DFT results

With DFT (r2SCAN), we obtain for SrRuSbO6 in P312 a net moment of 0.00 μB per atom. With DFT (r2SCAN), we obtain for RbSrRhO3 in C2/m a net moment of 0.00 μB per atom. Calculations on La4Mg7Ge6 in C2/m with DFT (r2SCAN) yield a net moment of 0.06 μB per atom. Calculations on La5Fe2Au in I4/mcm with DFT (r2SCAN) yield a net moment of 0.00 μB per atom. With DFT (r2SCAN), we obtain for K3AgZn2F9 in P-3m1 a net moment of 0.07 μB per atom. Calculations on FeRh2Cu in Fm-3m with DFT (r2SCAN) yield a net moment of 0.00 μB per atom. Calculations on FeCoRh4Ga2 in P4/mmm with DFT (r2SCAN) yield a net moment of 0.89 μB per atom. With r²SCAN+U+rVV10, we obtain for TlAgMnBr6 in P312 a net moment of 0.00 μB per atom. With r²SCAN+rVV10, we obtain for K3Pb2Cl8 in P-1 a net moment of 0.00 μB per atom. With r²SCAN+U+rVV10, we obtain for RbFe2SnBr8 in P1 a net moment of 0.00 μB per atom. With r²SCAN+U+rVV10, we obtain for LiMnInBr4 in P21/m a net moment of 0.00 μB per atom. With DFT (r2SCAN), we obtain for Tl4MnIn3S8 in R-3m a net moment of 0.26 μB per atom. With r²SCAN+rVV10, we obtain for LiGdPo2 in R-3m a net moment of 0.00 μB per atom. With r²SCAN+U+rVV10, we obtain for K3MnCl7 in P4/mbm a net moment of 0.00 μB per atom. With DFT (r2SCAN), we obtain for MnPd9Zn2 in P4/mmm a net moment of 0.00 μB per atom. With DFT (r2SCAN), we obtain for CaNi4In in F-43m a net moment of 0.10 μB per atom. With r²SCAN+rVV10, we obtain for MnFeSe4 in C2/m a net moment of 0.51 μB per atom. With DFT (r2SCAN), we obtain for CoRhPd4 in C2/m a net moment of 0.83 μB per atom. Calculations on RbCoTiS3 in P21/m with DFT (r2SCAN) yield a net moment of 0.00 μB per atom. Calculations on La4Sn2N in P21/m with DFT (r2SCAN) yield a net moment of 0.12 μB per atom. With r²SCAN+U, we obtain for K2NpCl6 in C2/m a net moment of 0.33 μB per atom. Calculations on Ca8Zn2In in Imm2 with DFT (r2SCAN) yield a net moment of 0.09 μB per atom. Calculations on C18H20CuN4O6 in P-1 with r²SCAN+rVV10 yield a net moment of 0.02 μB per atom. Calculations on Fe4Pt5Ag in P4/mmm with DFT (r2SCAN) yield a net moment of 1.46 μB per atom. With r²SCAN+U, we obtain for SrLaMnSbO6 in Pc a net moment of 0.00 μB per atom. Calculations on Tl2Ni3F8 in C2/m with r²SCAN+U yield a net moment of 0.46 μB per atom. With DFT (r2SCAN), we obtain for Ca8RhBi2 in C2/m a net moment of 0.14 μB per atom. Calculations on ZrTi2Nb2 in P2/c with DFT (r2SCAN) yield a net moment of 0.00 μB per atom. With DFT (r2SCAN), we obtain for ZrTiCo4 in F-43m a net moment of 0.68 μB per atom. With DFT (r2SCAN), we obtain for Ta3CoGa2C in Fd-3m a net moment of 0.00 μB per atom. With r²SCAN+U, we obtain for Li2FeF5 in C2/c a net moment of 0.00 μB per atom. Calculations on La4NiIr in C2/m with DFT (r2SCAN) yield a net moment of 0.12 μB per atom.